Computed values

ωB97X-D3(BJ) run on transition state of the gas-phase protolysis Al(CH3CH(CH3)O)(CH3)2 + CH3CH2OH → Al(CH3CH(CH3)O)(CH3CH2O)(CH3) + CH4, on the S = 0 spin surface finished: unsigned imaginary frequency νi = 1296 1/cm, Al–H distance for the extra bond between the two reactants = 1.81 angstrom, order of the additional aluminum-hydrogen bond between the two reacting species from Mayer analysis = 0.14, net Hirshfeld charge on the first reactant moiety = -0.04 e
ωB97X-D3(BJ) run on transition state of the gas-phase protolysis TiCpCl3 + N2H4 → Ti(NH2NH)Cl3 + CpH, on the S = 0 spin surface finished: unsigned imaginary frequency νi = 1306 1/cm, net Hirshfeld charge on the first reactant moiety = -0.27 e
ωB97X-D3(BJ) run on the transition state of the gas-phase ligand exchange ZrF4 + BCl3 → ZrClF3 + BCl2F, singlet path, step 2 of 2 finished: unsigned imaginary frequency νi = 77 1/cm, net Hirshfeld charge on the first reactant moiety = 0.06 e
ωB97X-D3(BJ) run on gas-phase protonolysis TS for Mo(OH)₂Cl₂ + H₂O → Mo(OH)₃Cl + HCl, triplet channel finished: unsigned imaginary frequency νi = 785 1/cm, net Hirshfeld charge on the first reactant moiety = -0.02 e, net spin population (α − β) on the first reactant moiety = 1.96
ωB97X-D3(BJ) run on the transition state of the gas-phase protolysis GeH(NH2)3 + NH3 → Ge(NH2)4 + H2, singlet path finished: unsigned imaginary frequency νi = 1287 1/cm, Ge–H distance for the extra bond between the two reactants = 2.07 angstrom, order of the additional germanium-hydrogen bond between the two reacting species from Mayer analysis = 0.13, net Hirshfeld charge on the first reactant moiety = -0.14 e
ωB97X-D3(BJ) run on the transition state of the gas-phase ligand exchange Co(CH2CHCH2)(CO)3 + TiCl4 → CoCl(CO)3 + Ti(CH2CHCH2)Cl3, triplet path, step 2 of 2 finished: unsigned imaginary frequency νi = 37 1/cm, net Hirshfeld charge on the first reactant moiety = 0.33 e, net spin population (α − β) on the first reactant moiety = 1.90
B3LYP-D4/C-PCM run on the first transition state in the aqueous cleavage of the Hf-O bond of Hf(OH)3-OHf(OH)3 (a cluster model of HfO2) by oxalic acid, 3 further explicit waters, etchant at 1 mol/L, a path on which the metal first binds the new group; at this point: Hf-O forms finished: imag. freq. (abs. value) = 67 1/cm, internuclear distance of the nascent Hf–O bond = 3.184 angstrom, ∠(forming bond, bond to LG) = 71 degrees
ωB97X-D3(BJ) run on transition state of the gas-phase ligand exchange Pt(CH3)2(cod) + BCl3 → Pt(CH3)(cod)Cl + BCl2CH3, singlet path; cod: 1,5-cyclooctadiene finished: unsigned imaginary frequency νi = 77 1/cm, net Hirshfeld charge on the first reactant moiety = 0.57 e